DFT results

1. In4N3Sb (space group R3m, no. 160): r²SCAN (remark: without LO-TO splitting) highest optical phonon frequency at Γ 604 cm-1
2. HfSnO4 (space group Cmmm, no. 65), under 7.5 GPa: r²SCAN (remark: without LO-TO splitting) highest optical phonon frequency at Γ 825 cm-1
3. PtS2Cl6 (space group P-1, no. 2), under 4 GPa: r2SCAN+D3(BJ) (remark: without LO-TO splitting) highest optical phonon frequency at Γ 498 cm-1
4. CdHg3Te4 (space group Amm2), +1.8% shear strain between [001] and [100]: PBEsol (remark: without LO-TO splitting) highest optical phonon frequency at Γ 145 cm-1
5. In3NAs2 (space group P3m1, no. 156), (10-10) biaxial strain, ε = +2%: PBEsol (remark: without LO-TO splitting) highest optical phonon frequency at Γ 470 cm-1
6. Sn2GeSiO8 (space group Cmmm, no. 65): PET-OMAD-S (machine-learned potential) (remark: without LO-TO splitting) highest optical phonon frequency at Γ 796 cm-1
7. PbHfSe3 (space group P-1, no. 2): PET-MAD-S 1.6 (machine-learned potential) (remark: without LO-TO splitting) highest optical phonon frequency at Γ 215 cm-1
8. ScNiAs (space group F-43m), on the lattice of ScPdAs: LDA (remark: without LO-TO splitting) highest optical phonon frequency at Γ 207 cm-1
9. SnGe6C (space group P3m1, no. 156), +2.25% [0001] uniaxial strain: PBEsol (remark: without LO-TO splitting) highest optical phonon frequency at Γ 564 cm-1
10. Ca3AuN (space group Pm-3m, no. 221), +2.4% axial strain along [001] at fixed cross-section: optB88-vdW (remark: without LO-TO splitting) highest optical phonon frequency at Γ 341 cm-1
11. Na2LiTaS4 (space group P-42m, no. 111): LDA (remark: without LO-TO splitting) highest optical phonon frequency at Γ 470 cm-1
12. La2CuSi (space group Fm-3m): optB88-vdW (remark: without LO-TO splitting) highest optical phonon frequency at Γ 200 cm-1